First-principles data

1. cubic LiBiHfTiO6 [F-43m]: HSEsol theoretical Eg^dir 2.397 eV
2. cubic magnesium orthotitanate [Fd-3m], at the lattice parameters of Mg2SiO4: PBE0 theoretical Eg^dir 7.359 eV
3. cubic barium selenide [Fm-3m], at the lattice parameters of PbSe: GW (G₀W₀@PBE) theoretical Eg^dir 2.600 eV [experimental value: unstrained BaSe (phase not stated): smallest direct gap 3.66 eV (2 K, at X)]
4. GeSb2Se2Te2, two-dimensional (2D) nanosheet, +2% in-plane uniaxial strain perpendicular to the shortest lattice vector: HSE06@PBE theoretical Eg^dir 0.959 eV